DFT results

With r²SCAN+SOC, we obtain for thorium diselenide [#62] a valence split off energy of 0.68 eV, a valence spin splitting of 0.00 meV, a valence spin splitting coefficient α of 0.00 eV Å, a conduction spin splitting of 0.00 meV and a conduction spin splitting coefficient α of 0.00 eV Å.
Calculations on CeTm3S6 [#11] with r2SCAN meta-GGA yield a net moment without the 4f moments of Tm of 0.00 μB per formula unit.
Calculations on Ca2Al3Si4 [#36] with r2SCAN meta-GGA yield a permittivity at 633 nm (ε1) of -5.8 and a permittivity at 633 nm (ε2) of 33.
With r2SCAN meta-GGA, we obtain for MgNiRuSn [#216] a plasma frequency of 4.55 eV, a rms Fermi velocity of 5.07 ×10⁵ m/s and a resistivity times mean free path of 14.1 ×10⁻¹⁶ Ω m².